At the r²SCAN+rVV10 level, hexagonal MoTe2 (uniaxial strain ε = -1% along [0001]) shows an energy relative to the unstrained cell of 0.430 meV/atom and a uniaxial stress, positive in tension of -0.455 GPa.